Formula & Space group & Theory & Formation energy [eV/atom] \\
\hline
sodium hafnium nitride (NaHf$_{4}$N$_{5}$) & No. 71 & DFT (r2SCAN) & -1.7 \\
ZrVP & Pnma & DFT (r2SCAN) & -1.2 \\
AgAlTeS & No. 9 & hybrid DFT (HSE06) & -0.7 \\
Sb$_{2}$SiTe$_{4}$ & No. 166 & rev-vdW-DF2 & 0.0 \\
V64AlSi31C32 & P-6m2 & DFT (r2SCAN) & -0.6 \\
Pr-Pd-Zn compound PrPdZn & No. 189 & DFT (r2SCAN) & -0.7 \\
osmium aluminum bismuth arsenide (OsAl$_{15}$Bi$_{8}$As$_{8}$) & No. 5 & r2SCAN+rVV10 & -0.1 \\
Rb2Zn3O4 & C2/c & DFT (r2SCAN) & -1.6 \\